Calculated properties

crystal  space group  method  remark  transverse speed of sound in a polycrystal [km/s]  elastic Debye temperature [K]
ordered Rb3.5K0.5HClBr2  Cm  PET-OMat-S (machine-learned potential)  -  1.465  144.8
ScVO4  P2/c  DFT (PBEsol)  -  3.577  554.5
HfZr2Ru9C3  P-3m1  SevenNet-l3i5 (machine-learned potential)  -  2.686  376.0
Hf2TiSiGe  Pmc21  PET-OMat-S (machine-learned potential)  -  2.920  370.8
BaSr3Au4Sn4  C2/m  PET-MAD-S 1.6 (machine-learned potential)  doubtful: it relaxed to a cell whose proportions differ from the given one's by over 8%  1.714  184.3
CoPd2Se4  C2/m  PET-OMat-S (machine-learned potential)  -  1.875  238.5
Cu4MnHgGe2Te8  Amm2  SevenNet-0 (machine-learned potential)  -  1.375  150.9
Th4N2Bi2SO  C222  DFT (PBEsol)  -  1.811  213.5